Simulation summary

Formula, Symmetry, System, Functional, Calculated smallest direct gap [eV]
ScInN₂, R3̄m, -, DFT (PBE), 1.393
Sn₂S₃Se, P2₁/m, "ultrathin sheet, 1 layer", HSE06@PBE, 1.896